{"compound": "monoclinic C4H2CuN2O2", "space_group": "#15", "method": "r2SCAN+rVV10", "calculated band gap [eV]": 1.80}
{"compound": "monoclinic MoNiPt6", "space_group": "#12", "method": "r²SCAN", "calculated band gap [eV]": 0.00}
{"compound": "tetragonal I4LiTl", "space_group": "#82", "method": "HSE06", "calculated band gap [eV]": 2.07}
{"compound": "gamma-MgH2", "space_group": "Pbcn", "method": "HSE06", "calculated band gap [eV]": 4.73}
{"compound": "tetragonal CoCr8Cu3Se16", "space_group": "#115", "method": "HSE06", "calculated band gap [eV]": 0.00}
{"compound": "rhombohedral Br6HoNa3", "space_group": "#146", "method": "HSE06", "remark": "4f levels left out", "calculated band gap [eV]": 5.80}
{"compound": "Ca2Ga2GeO7", "space_group": "P21", "method": "HSE06", "calculated band gap [eV]": 4.99}
{"compound": "tetragonal FeGdMnSi2", "space_group": "#119", "method": "HSE06", "calculated band gap [eV]": 0.00}
{"compound": "cubic Cl6K2Tc", "space_group": "#225", "method": "GW (G0W0@r2SCAN)", "calculated band gap [eV]": 3.55}
{"compound": "cubic MgPdSn", "space_group": "#216", "method": "HSE06", "calculated band gap [eV]": 0.00}
{"compound": "orthorhombic Ce2HfLiS5", "space_group": "#36", "method": "r²SCAN", "calculated band gap [eV]": 0.00}
{"compound": "orthorhombic Br6GeSc4", "space_group": "#55", "method": "HSE06", "calculated band gap [eV]": 0.00}
{"compound": "monoclinic Cl4CrMg", "space_group": "#15", "method": "HSE06", "calculated band gap [eV]": 3.33}
{"compound": "monoclinic Ba2Mg3Zn2", "space_group": "#12", "method": "r²SCAN", "calculated band gap [eV]": 0.00}
{"compound": "ZnTiO3", "space_group": "Cmc21", "experiment": "ZnTiO3 (R-3): band gap 3.1 eV", "method": "HSE06", "calculated band gap [eV]": 4.07}
{"compound": "monoclinic Cu2MgO8V2", "space_group": "#12", "method": "r2SCAN+U", "calculated band gap [eV]": 2.13}